MgY2Cu2 (P4/mbm), (100) surface, 3.8 Å film
functional: SCAN+rVV10
work function: 3.12 eV